Relaxed structures from a DFT study of N on Si's site at the C core of the 30° Shockley partial in SiC (F-43m)

They can include metastable forms and reference structures, such as a clean host or a free molecule. Learned potentials proposed many of the starting structures, and made any amorphous part.

The defect in the dipole's cell (C288NSi287, charge +1), relaxed in r2SCAN:
576
Lattice="16.4965 -15.1155 0.7512 15.6266 15.1155 -0.6638 0 0 12.3218" pbc="T T T"
C 9.61 7.226 -0.272
Si 20.354 5.359 -0.168
C 20.353 7.26 -0.174
Si 11.406 7.852 -0.189
Si 22.139 7.873 -0.233
C 11.426 9.748 -0.168
C 16.857 2.202 -0.055
Si 13.271 2.82 -0.091
Si 18.622 2.836 -0.08
C 13.223 4.706 -0.142
C 18.583 4.727 -0.125
Si 15.005 5.336 -0.122
C 14.992 7.224 -0.132
Si 16.773 7.851 -0.128
C 16.784 9.737 -0.104
Si 13.222 10.371 -0.107
Si 18.56 10.364 -0.123
C 18.571 12.245 -0.07
Si 11.664 0.285 0.041
Si 16.938 0.314 0.031
C 13.27 12.263 -0.037
Si 15.068 12.899 -0.017
C 9.966 -0.399 0.116
Si 9.984 -2.295 0.228
Si 20.632 -2.189 0.179
C 22.519 -5.335 0.318
C 24.322 -2.76 0.333
C 6.651 -5.327 0.439
N 8.248 -4.782 0.379
Si 24.315 -4.683 0.387
C 8.239 -3.21 0.364
Si 4.702 -2.239 0.55
Si 26.15 -2.173 0.653
C 4.745 -0.349 0.661
Si 3.054 0.316 0.745
C 31.685 -0.32 0.845
Si 29.929 0.319 0.897
C 3.243 2.205 0.913
C 26.304 -0.282 0.955
Si 5.066 2.805 0.974
Si 26.522 2.898 1.137
C 5.102 4.701 1.058
C 7.398 -0.579 1.249
C 26.542 4.774 1.168
Si 6.906 5.313 1.19
Si 8.709 7.87 1.241
C 8.784 2.123 1.318
C 24.751 2.351 1.256
C 10.525 4.694 1.329
Si 22.993 5.384 1.285
C 22.982 7.256 1.294
Si 10.565 2.801 1.386
Si 21.271 2.845 1.4
C 15.907 4.713 1.426
C 21.237 4.732 1.364
Si 12.314 5.331 1.382
Si 17.682 5.342 1.416
C 12.307 7.223 1.365
C 17.669 7.228 1.405
Si 14.095 7.851 1.405
Si 19.444 7.854 1.378
C 14.112 9.742 1.432
C 19.467 9.731 1.382
Si 15.898 10.37 1.446
C 23.088 -0.309 1.491
C 14.181 2.195 1.473
C 19.516 2.207 1.465
Si 15.953 2.827 1.473
C 15.936 12.26 1.51
Si 17.719 12.895 1.498
C 12.523 -0.325 1.62
C 17.844 -0.317 1.583
Si 9.005 0.247 1.574
Si 14.281 0.312 1.583
Si 19.6 0.32 1.55
Si 24.727 0.53 1.591
C 14.402 -12.899 1.692
Si 16.186 -12.271 1.672
C 16.229 -10.38 1.731
Si 18.017 -9.756 1.743
C 9.022 -5.303 1.725
Si 16.218 -4.718 1.739
C 16.17 -2.833 1.688
Si 12.611 -2.203 1.704
Si 17.942 -2.203 1.684
Si 12.689 -9.734 1.778
C 12.685 -7.851 1.795
C 18.029 -7.865 1.765
Si 14.463 -7.23 1.765
Si 19.819 -7.241 1.8
C 14.439 -5.345 1.751
C 19.809 -5.349 1.781
Si 10.865 -4.713 1.771
Si 21.597 -4.714 1.829
C 10.849 -2.847 1.779
C 21.556 -2.823 1.764
Si 7.353 -2.365 1.848
Si 23.334 -2.159 1.785
C 23.417 -7.891 1.919
Si 9.108 -7.229 1.85
C 25.221 -5.332 1.964
Si 5.614 -4.746 2.015
C 5.582 -2.894 2.045
Si 27.027 -4.726 2.112
Si 5.808 0.246 2.119
C 27.067 -2.832 2.188
Si 28.884 -2.214 2.263
C 2.193 -0.327 2.277
Si 0.443 0.316 2.327
C 29.031 -0.318 2.416
Si 27.297 0.327 2.504
C 5.999 2.132 2.504
C 27.377 2.232 2.646
Si 25.65 5.404 2.719
Si 7.821 2.736 2.782
Si 23.89 2.95 2.824
C 7.816 4.656 2.766
C 23.874 4.806 2.813
Si 9.608 5.317 2.841
C 9.61 7.225 2.808
C 22.163 2.227 2.94
C 13.222 4.707 2.939
Si 20.342 5.348 2.913
C 14.993 7.225 2.947
C 20.326 7.231 2.907
Si 11.406 7.854 2.892
Si 22.091 7.865 2.853
C 11.423 9.751 2.913
Si 22.223 0.332 3.041
C 11.484 2.182 2.969
C 16.856 2.198 3.024
Si 13.268 2.82 2.992
Si 18.619 2.831 3
C 18.575 4.716 2.955
Si 15.005 5.337 2.959
Si 16.774 7.852 2.951
C 16.792 9.741 2.971
Si 13.219 10.373 2.974
Si 18.573 10.369 2.954
C 13.261 12.266 3.047
C 18.602 12.258 3.008
C 15.189 -0.32 3.128
C 20.485 -0.31 3.118
Si 11.587 0.304 3.136
Si 16.945 0.312 3.109
Si 15.057 12.899 3.065
C 17.061 -12.904 3.201
Si 18.858 -12.276 3.212
C 13.503 -2.838 3.243
C 18.852 -2.833 3.249
Si 15.269 -2.205 3.215
C 9.791 -0.346 3.22
Si 13.529 -12.262 3.252
C 13.563 -10.37 3.303
C 18.905 -10.386 3.283
Si 20.703 -9.768 3.338
Si 15.345 -9.747 3.281
C 15.349 -7.858 3.301
Si 11.79 -7.226 3.339
Si 17.133 -7.234 3.302
C 11.739 -5.35 3.315
C 17.114 -5.346 3.288
Si 13.532 -4.717 3.281
Si 18.899 -4.72 3.304
Si 9.943 -2.215 3.319
Si 20.628 -2.195 3.264
C 20.721 -7.87 3.354
C 10.01 -7.824 3.383
Si 22.517 -7.242 3.431
C 22.521 -5.332 3.398
Si 8.188 -4.712 3.424
C 24.331 -2.75 3.41
C 6.453 -5.375 3.539
Si 24.319 -4.679 3.467
C 8.177 -2.816 3.458
Si 4.761 -2.242 3.633
Si 26.179 -2.184 3.731
C 4.949 -0.355 3.719
Si 3.146 0.303 3.807
C 31.656 -0.321 3.93
C 26.42 -0.313 4.046
Si 29.907 0.321 3.988
Si 24.773 0.53 3.957
C 3.264 2.196 3.987
Si 5.077 2.803 4.047
C 5.107 4.702 4.129
Si 26.533 2.914 4.218
C 26.54 4.792 4.244
C 24.779 2.347 4.341
Si 6.908 5.315 4.265
Si 8.71 7.872 4.321
C 8.754 2.125 4.419
C 10.52 4.692 4.412
C 21.233 4.73 4.444
Si 22.989 5.391 4.373
C 12.306 7.222 4.444
C 22.979 7.259 4.373
C 19.511 2.205 4.545
Si 10.555 2.797 4.474
Si 21.266 2.845 4.484
C 15.905 4.71 4.507
Si 12.313 5.33 4.463
Si 17.678 5.338 4.496
C 17.66 7.222 4.487
Si 19.431 7.847 4.46
Si 14.095 7.85 4.484
C 14.113 9.741 4.509
C 19.431 9.727 4.483
Si 15.899 10.37 4.524
C 23.197 -0.271 4.596
Si 14.285 0.311 4.645
Si 19.588 0.319 4.64
C 14.183 2.195 4.551
Si 15.954 2.825 4.552
C 15.937 12.26 4.584
Si 17.721 12.896 4.57
C 12.532 -0.326 4.668
C 17.835 -0.319 4.668
C 14.394 -12.897 4.774
Si 16.18 -12.269 4.753
C 16.226 -10.378 4.812
Si 18.015 -9.752 4.823
C 18.028 -7.861 4.845
Si 14.456 -7.227 4.844
C 14.424 -5.343 4.828
Si 16.208 -4.718 4.817
C 10.852 -2.854 4.835
C 16.165 -2.834 4.77
C 21.573 -2.81 4.843
Si 12.608 -2.208 4.774
Si 17.937 -2.204 4.766
Si 8.93 0.265 4.826
Si 12.687 -9.725 4.858
C 12.677 -7.843 4.874
Si 9.125 -7.241 4.95
Si 19.82 -7.237 4.881
C 9.117 -5.375 4.923
C 19.811 -5.344 4.861
Si 10.877 -4.729 4.876
Si 21.603 -4.706 4.909
Si 23.363 -2.141 4.872
C 23.418 -7.89 4.997
C 25.221 -5.331 5.045
Si 5.569 -4.767 5.107
Si 7.331 -2.292 5.109
Si 27.026 -4.726 5.197
C 5.577 -2.903 5.153
C 27.062 -2.832 5.281
C 2.204 -0.324 5.322
Si 28.877 -2.207 5.352
Si 0.45 0.317 5.384
Si 5.721 0.292 5.371
C 29.005 -0.31 5.519
Si 27.249 0.344 5.604
C 5.958 2.175 5.605
C 7.341 -0.489 5.685
C 27.373 2.244 5.731
C 7.81 4.671 5.849
Si 25.648 5.399 5.811
Si 7.799 2.76 5.873
Si 23.894 2.908 5.893
C 23.876 4.783 5.889
Si 9.607 5.323 5.923
C 9.611 7.229 5.889
Si 22.088 7.857 5.932
C 11.501 2.186 6.046
C 22.159 2.227 6.016
C 13.225 4.711 6.019
C 18.572 4.713 6.036
Si 15.005 5.338 6.039
Si 20.339 5.344 5.993
C 14.99 7.224 6.029
C 20.322 7.225 5.988
Si 16.768 7.85 6.033
Si 11.408 7.854 5.972
C 11.428 9.749 5.993
Si 18.548 10.362 6.039
Si 22.257 0.343 6.103
C 16.853 2.196 6.106
Si 13.274 2.826 6.07
Si 18.617 2.829 6.081
C 16.776 9.736 6.058
Si 13.225 10.372 6.054
C 18.57 12.246 6.091
C 13.27 12.264 6.124
Si 15.068 12.899 6.144
C 15.173 -0.319 6.211
C 20.502 -0.305 6.182
Si 11.669 0.303 6.203
Si 16.936 0.311 6.192
C 17.064 -12.903 6.275
Si 13.526 -12.26 6.336
Si 18.861 -12.276 6.287
C 13.496 -2.833 6.326
C 18.854 -2.832 6.327
Si 15.263 -2.203 6.297
Si 20.631 -2.189 6.339
C 9.975 -0.362 6.277
C 13.56 -10.367 6.384
C 18.907 -10.385 6.358
Si 20.705 -9.77 6.414
Si 15.342 -9.746 6.362
C 15.345 -7.856 6.381
C 20.722 -7.872 6.433
Si 11.788 -7.224 6.43
Si 17.131 -7.234 6.382
C 11.76 -5.344 6.421
C 17.11 -5.346 6.367
Si 13.536 -4.716 6.374
Si 18.897 -4.719 6.383
Si 9.988 -2.247 6.391
C 10.011 -7.838 6.489
Si 22.517 -7.244 6.51
C 22.52 -5.335 6.478
Si 8.244 -4.809 6.529
Si 24.316 -4.682 6.548
C 8.273 -2.993 6.523
C 24.322 -2.76 6.494
C 6.463 -5.393 6.614
Si 4.703 -2.232 6.71
Si 26.15 -2.171 6.813
C 4.736 -0.338 6.822
Si 3.048 0.319 6.906
C 31.685 -0.32 7.006
C 26.304 -0.281 7.115
Si 29.929 0.321 7.057
C 3.238 2.209 7.075
Si 5.058 2.82 7.135
C 5.1 4.711 7.219
Si 26.519 2.906 7.3
C 26.535 4.786 7.335
C 7.37 -0.501 7.42
C 24.75 2.353 7.417
Si 6.905 5.317 7.351
Si 22.991 5.387 7.446
Si 8.71 7.872 7.402
C 8.787 2.144 7.48
Si 10.567 2.811 7.546
C 10.527 4.701 7.49
C 21.234 4.729 7.525
Si 12.316 5.335 7.543
C 12.308 7.226 7.527
C 22.98 7.257 7.455
Si 19.432 7.848 7.538
C 14.181 2.195 7.634
C 19.515 2.205 7.626
Si 15.952 2.825 7.634
Si 21.27 2.844 7.561
C 15.905 4.711 7.588
Si 17.678 5.338 7.577
C 17.66 7.223 7.568
Si 14.096 7.852 7.567
C 14.113 9.743 7.596
C 19.435 9.73 7.56
Si 15.9 10.37 7.612
C 17.843 -0.319 7.744
C 23.088 -0.308 7.652
Si 9.002 0.271 7.732
Si 14.281 0.311 7.744
Si 19.6 0.319 7.711
C 15.936 12.26 7.672
Si 17.719 12.894 7.659
Si 16.185 -12.27 7.832
C 16.168 -2.834 7.849
Si 17.941 -2.204 7.845
C 12.525 -0.324 7.78
Si 24.727 0.532 7.752
C 14.401 -12.898 7.852
C 16.228 -10.379 7.891
Si 18.017 -9.755 7.903
Si 12.685 -9.729 7.942
C 18.028 -7.864 7.925
Si 14.457 -7.228 7.927
C 14.428 -5.344 7.917
C 19.808 -5.349 7.941
Si 16.211 -4.718 7.901
C 10.852 -2.85 7.943
C 21.556 -2.823 7.924
Si 12.609 -2.206 7.867
Si 23.334 -2.159 7.946
C 12.677 -7.846 7.961
Si 19.819 -7.241 7.961
Si 10.879 -4.727 7.983
Si 21.597 -4.714 7.989
Si 7.355 -2.299 8
C 23.417 -7.888 8.08
Si 9.125 -7.239 8.063
C 9.117 -5.372 8.1
C 25.222 -5.331 8.125
Si 5.573 -4.762 8.163
C 5.59 -2.894 8.197
Si 27.028 -4.725 8.273
C 27.067 -2.831 8.349
Si 5.799 0.275 8.276
Si 28.885 -2.214 8.424
C 2.192 -0.327 8.441
Si 0.443 0.316 8.489
C 29.031 -0.318 8.577
Si 27.297 0.328 8.664
C 5.99 2.15 8.665
C 27.377 2.232 8.805
Si 7.816 2.741 8.942
C 7.815 4.659 8.929
Si 25.651 5.403 8.903
Si 23.89 2.949 8.986
C 23.874 4.805 8.976
Si 9.608 5.319 9.003
C 9.61 7.226 8.97
Si 22.091 7.864 9.007
C 11.483 2.181 9.129
C 22.163 2.227 9.102
C 13.222 4.707 9.1
C 18.575 4.716 9.116
Si 15.005 5.337 9.121
Si 20.342 5.347 9.072
C 14.993 7.225 9.11
C 20.326 7.23 9.067
Si 11.406 7.855 9.053
Si 16.775 7.852 9.115
C 16.795 9.741 9.144
C 11.424 9.751 9.075
Si 13.22 10.373 9.136
Si 18.577 10.369 9.124
Si 22.223 0.332 9.202
C 16.856 2.198 9.185
Si 13.267 2.82 9.153
Si 18.619 2.831 9.16
C 13.261 12.265 9.208
C 18.604 12.258 9.17
Si 15.058 12.899 9.226
C 15.19 -0.321 9.289
C 20.485 -0.309 9.28
Si 11.587 0.303 9.294
Si 16.945 0.312 9.27
C 17.06 -12.903 9.362
Si 13.529 -12.262 9.412
Si 18.857 -12.275 9.374
C 18.905 -10.385 9.445
Si 15.345 -9.747 9.441
C 17.115 -5.347 9.447
C 13.506 -2.839 9.407
C 18.852 -2.833 9.41
Si 15.271 -2.205 9.377
Si 20.628 -2.195 9.425
C 9.792 -0.349 9.376
C 13.564 -10.37 9.463
Si 20.703 -9.767 9.501
C 15.35 -7.858 9.462
C 20.721 -7.869 9.517
Si 11.793 -7.227 9.518
Si 17.134 -7.234 9.462
C 11.75 -5.351 9.522
Si 13.539 -4.718 9.463
Si 18.9 -4.72 9.464
Si 9.944 -2.218 9.472
C 10.012 -7.826 9.594
Si 22.517 -7.241 9.592
C 22.521 -5.331 9.559
Si 8.189 -4.713 9.645
Si 24.319 -4.678 9.627
C 8.176 -2.817 9.613
C 24.331 -2.749 9.571
C 6.454 -5.375 9.688
Si 4.764 -2.242 9.779
Si 26.18 -2.184 9.891
C 4.954 -0.356 9.877
Si 3.149 0.303 9.97
C 31.657 -0.321 10.092
Si 29.907 0.32 10.149
Si 24.773 0.529 10.118
C 3.264 2.195 10.149
C 26.42 -0.314 10.207
Si 5.078 2.799 10.211
C 5.107 4.699 10.295
Si 26.536 2.905 10.381
C 26.547 4.778 10.412
Si 6.908 5.314 10.429
C 24.781 2.346 10.502
Si 22.991 5.385 10.533
C 22.98 7.256 10.533
Si 8.709 7.871 10.482
C 8.75 2.109 10.581
Si 10.551 2.788 10.634
Si 21.267 2.847 10.645
C 10.518 4.686 10.573
C 21.235 4.733 10.605
Si 12.311 5.327 10.623
C 12.305 7.22 10.606
Si 14.095 7.85 10.646
Si 19.444 7.851 10.62
C 14.183 2.195 10.712
C 19.512 2.207 10.706
Si 15.955 2.827 10.713
C 15.908 4.712 10.668
Si 17.682 5.342 10.657
C 17.669 7.226 10.65
C 14.112 9.741 10.672
C 19.471 9.728 10.662
Si 15.899 10.37 10.689
C 15.938 12.26 10.745
Si 17.723 12.896 10.73
C 12.532 -0.33 10.828
C 17.836 -0.317 10.829
C 23.197 -0.272 10.757
Si 14.285 0.31 10.806
Si 19.589 0.32 10.802
C 14.394 -12.899 10.934
Si 16.181 -12.269 10.914
C 16.169 -2.833 10.932
Si 12.614 -2.208 10.934
Si 17.94 -2.202 10.927
C 16.227 -10.379 10.972
Si 18.016 -9.752 10.984
Si 12.693 -9.732 11.022
C 18.03 -7.861 11.006
C 12.688 -7.85 11.041
Si 14.465 -7.229 11.008
Si 19.821 -7.237 11.043
C 14.441 -5.345 10.996
C 19.813 -5.343 11.022
Si 16.219 -4.718 10.98
C 10.854 -2.856 10.996
C 21.573 -2.81 11.004
Si 23.363 -2.141 11.034
Si 8.931 0.24 10.982
Si 10.873 -4.717 11.082
Si 21.604 -4.706 11.07
C 23.417 -7.891 11.159
Si 9.109 -7.232 11.16
C 25.22 -5.331 11.206
C 9.033 -5.316 11.274
Si 5.617 -4.755 11.253
C 5.569 -2.906 11.306
Si 7.331 -2.36 11.259
Si 27.025 -4.727 11.358
C 27.061 -2.833 11.443
Si 28.877 -2.208 11.513
C 2.207 -0.325 11.485
Si 0.452 0.316 11.545
Si 5.737 0.259 11.529
C 29.006 -0.312 11.68
C 7.358 -0.564 11.849
Si 27.25 0.339 11.765
C 5.969 2.151 11.765
C 27.377 2.236 11.892
Si 7.801 2.75 12.034
C 7.81 4.663 12.01
Si 25.654 5.385 11.971
Si 23.895 2.905 12.054
C 23.879 4.781 12.05
Si 9.606 5.318 12.084
C 11.494 2.171 12.208
C 22.16 2.227 12.177
C 20.503 -0.303 12.343
Si 22.258 0.343 12.265
C 17.065 -12.904 12.436
Si 18.862 -12.278 12.448
C 15.175 -0.317 12.372
Si 13.528 -12.264 12.497
C 13.565 -10.372 12.546
C 18.907 -10.387 12.52
Si 15.346 -9.748 12.523
C 15.352 -7.859 12.543
Si 17.136 -7.234 12.543
C 17.118 -5.346 12.529
Si 13.553 -4.716 12.534
Si 18.902 -4.719 12.545
C 13.498 -2.833 12.487
C 18.856 -2.831 12.488
Si 15.267 -2.201 12.458
Si 20.705 -9.773 12.578
C 20.722 -7.874 12.596
Si 11.8 -7.231 12.59
C 11.779 -5.348 12.582
C 10.022 -7.852 12.65
Si 22.517 -7.245 12.672
